## AuAsO4 [C2/c]
r2SCAN results
shear modulus: 16 GPa
Young's modulus: 40 GPa

## LiSbTe2 [R-3m]
r2SCAN+rVV10 results
shear modulus: 22 GPa
Young's modulus: 55 GPa

## Ti-V-Mo compound TiV6Mo5 [Cmmm]
r2SCAN results
shear modulus: 45 GPa
Young's modulus: 126 GPa

## CaAs2O6 [P-31m]
r2SCAN results
shear modulus: 73 GPa
Young's modulus: 185 GPa